First-principles data

compound; system; theory; remark; harmonic O-H stretch wavenumber [cm-1]; O-H bond length [Å]; Bader charge of H [e]
low-density amorphous InGaZnO4 (mass density 5.53 g/cm³) containing an H_i defect; -1 charge, hydroxyl H on an O linked to In at 2.26, 2.30, 2.46 Å, next O at 2.24 Å from H; r2SCAN; "a learned potential made the glass; this method's wavenumbers just missed their lab check"; 3660; 0.970; 0.55
H_i defect in amorphous Ga-Zn oxide, cation ratio Ga:Zn = 1:1; q = -1, hydroxyl with O–Ga = 1.87 Å and O–Zn = 2.10 Å, next O at 2.33 Å from H; r2SCAN; "a learned potential made the glass; this method's wavenumbers just missed their lab check"; 3814; 0.961; 0.58
interstitial H in amorphous In-Ga-Zn oxide (In:Ga:Zn = 3:1:2); charge -1, as a hydroxyl whose O is bonded to In at 2.27 Å, In at 2.30 Å, In at 2.32 Å, with the next O 1.91 Å from H; r2SCAN; "a learned potential made the glass; this method's wavenumbers just missed their lab check"; 3470; 0.977; 0.54
interstitial H in amorphous In-Ga-Zn oxide (In:Ga:Zn = 3:2:1); charge +1, as a hydroxyl whose O is bonded to Ga at 2.10 Å, In at 2.15 Å, In at 2.40 Å, with the next O 1.7 Å from H; r2SCAN; "a learned potential made the glass; this method's wavenumbers just missed their lab check"; 3011; 1.002; 0.62
H_i defect in amorphous In-Ga oxide, cation ratio In:Ga = 1:1; q = +1, O–H group with O–In = 2.06, 2.15 Å and H···O = 1.66 Å to the next O; r2SCAN; "a learned potential made the glass; this method's wavenumbers just missed their lab check"; 3041; 0.997; 0.62
H interstitial in amorphous In-Ga-Zn-O (In:Ga:Zn = 1:1:2); q = +1, hydroxyl with O–Ga = 1.91 Å and O–Zn = 2.00 Å, next O at 2.6 Å from H; r2SCAN; "a learned potential made the glass; this method's wavenumbers just missed their lab check"; 3728; 0.968; 0.60
H_i defect in amorphous Ga-Zn oxide, cation ratio Ga:Zn = 5:1; q = -1, hydroxyl site: O coordinated by Ga (2.01 Å), Ga (2.11 Å), Zn (2.19 Å), next O 2.42 Å away from H; r2SCAN; "a learned potential made the glass; this method's wavenumbers just missed their lab check"; 3728; 0.967; 0.58
interstitial H in amorphous In-Ga-Zn oxide (In:Ga:Zn = 1:1:4); charge -1, as a hydroxyl whose O is bonded to Zn at 1.98 Å, Zn at 1.99 Å, with the next O 2.6 Å from H; r2SCAN; "a learned potential made the glass; this method's wavenumbers just missed their lab check"; 3517; 0.973; 0.52